Simulation summary

We ran r2SCAN+rVV10 on the (110) surface of B2 AlIr (space group Pm-3m) (slab thickness = 19.0 Å) and found that its calculated energy band gap is 0.00 eV. When the (110) surface of IrRu (space group P4/mmm) (slab thickness = 5.7 Å) is calculated with WC (remark: doubtful: it includes the strain energy of another functional's geometry), the surface formation energy is 3.48 J/m^2. We ran PBE on a (111) film of CoSi2 (about 9 Å thick, with Cu for the outermost Si) and found that its electronic density of states near the Fermi level (within about 0.2 eV) is 0.356 states/eV per atom. When a Vac(Se)^{×} center in Ga2TeSe (space group R3m) (28-atom cell, chemical potentials of the pure elements) is calculated with MACE-MPA-0 (machine-learned potential) (remark: doubtful: it includes the strain energy of another functional's geometry), the energy of formation is 2.61 eV. When SnSiC2 (space group R3m) is calculated with PBEsol, the unit cell dimension a is 3.323 Å, the c is 16.38 Å, the crystallographic density D_x is 5.435 g/cm3, the mean nearest-neighbour distance is 1.951 Å and the average bond length from Sn to its 4 closest atoms is 2.120 Å. We ran PET-OMAD-S+D3(BJ) (machine-learned potential) on the (11-20) surface of ZnSiN2 (space group R3m) (slab thickness = 4.6 Å) and found that its surface formation energy is 1.90 J/m^2. When the (110) surface of δ-HfN (slab thickness = 12.7 Å) is calculated with PBEsol, the electronic density of states near the Fermi level (within about 0.2 eV) is 0.427 states/eV per atom. When a sheet of Ga3In3S2Se4 (space group Cm) (2 monolayers) is calculated with PBE+D3(BJ), the mean nearest-neighbour distance is 2.486 Å, the vertical height h between the lowest and highest atoms is 13.27 Å and the average layer-to-layer distance is 8.095 Å. We ran PBE on TaBaS3 (space group P63/mmc) (remark: doubtful) and found that its electronic density of states near the Fermi level (within about 0.4 eV) is 0.270 states/eV per atom. When a neutral Cu interstitial in CaCu5-type LaCu5 (space group P6/mmm) (36-atom cell) is calculated with r2SCAN, the largest atomic shift in the host crystal is 0.921 Å. We ran PBE0+D4 on Ga2In2SSe3 (space group P3m1) and found that its calculated widest DOS gap near the Fermi level E_F is 1.828 eV and its calculated HOMO-LUMO gap is 1.828 eV. When Sr2CaPbO (space group P4/mmm) is calculated with WC, the highest phonon frequency at q = 0 for the cell used in the calculation is 282.7 cm-1. We ran PBE+D3(BJ) on a P(Se) center (site 3 of 5) in Hf4Se5Te3 (space group Cm) (10% P substitution) and found that its unit cell dimension a is 25.59 Å, its b-axis length is 3.760 Å, its c is 6.512 Å, its average bond length at the dopant site (3 nearest neighbors) is 2.545 Å and its atomic volume change ΔΩ/Ω_0 is -2.070 %. We ran PBEsol on Hf2LaNaO6 (space group Imm2) and found that its ΔE_f is -3.38 eV per atom. We ran PBEsol on Zn2GeSiN4 (space group Pc) and found that its average bond length from Ge to its 4 closest atoms is 1.864 Å. When the (11-20) surface of SnPbSTe (space group R3m) (slab thickness = 6.6 Å) is calculated with HSE06@PBE, the calculated direct gap E_g,dir is 1.065 eV. When Co2ThSi2 (space group I4/mmm) is calculated with PBEsol, the C13 is 134.5 GPa, the C33 is 236.3 GPa, the C44 is 115.2 GPa, the maximum local spin moment is 0.463 μB, the Poisson's ratio (Voigt–Reuss–Hill average) is 0.283 and the longitudinal sound speed in the polycrystalline material is 5.573 km/s. When the (010) surface of Al3Cu (space group R-3m) (slab thickness = 7.0 Å) is calculated with PBEsol, the surface formation energy is 1.16 J/m^2. When the (110) surface of FeCo (space group Pm-3m) (slab thickness = 11.7 Å) is calculated with MEAM (force field), the surface formation energy is 2.47 J/m^2. When the (010) surface of HfTi2CN2 (space group Imm2) (slab thickness = 8.7 Å) is calculated with PET-OMat-S (machine-learned potential), the surface formation energy is 1.25 J/m^2. When the (100) surface of HfGeO4 (space group Cmmm) (slab thickness = 13.1 Å) is calculated with PBE, the conduction band minimum below the vacuum level is 6.85 eV. When a P(Ge) center (10-fold site) in TiAu2MgGe2 (space group R3m) (1-in-8 replacement) is calculated with LDA (remark: doubtful: it includes the strain energy of another functional's geometry), the energy of substitution is 0.67 eV. When MoGeSi (space group I4mm) is calculated with SevenNet-0 (machine-learned potential), the volume is 14.4 Å^3/atom. When the (010) surface of ZnCd2SeTe2 (space group Imm2) (slab thickness = 6.6 Å) is calculated with PBEsol, the valence band maximum below the vacuum level is 5.17 eV.